First-principles data

Compound  Case  Functional  Remark  Result
near-interface carbon interstitial in SiO2/4H-SiC(1-100)  site 0.6 Å deep on the a-SiO2 side of interface 2, coordination 1 C + 1 O for q = +2, 1 C + 2 Si for q = -2  HSE06  one site in one model; this method missed its lab check  isotropic C-13 hyperfine coupling of the atom with the most spin (charge state -1) 71.6 MHz
C_O + H near the interface of amorphous HfO2 on amorphous In3GaZn2O8  at a depth of 6.4 Å in amorphous In3GaZn2O8 from interface 2  HSE06  one site in one model; this method missed its lab check  isotropic C-13 hyperfine coupling of the atom with the most spin (charge state +4) 153.4 MHz
C_O + H near the interface of amorphous Al2O3 on amorphous InGaZn4O7  at a depth of 6.6 Å in amorphous InGaZn4O7 from interface 1  HSE06  one site in one model; the passivant doesn't stay bonded at the defect; this method missed its lab check  isotropic C-13 hyperfine coupling of the atom with the most spin (charge state +2) 53.6 MHz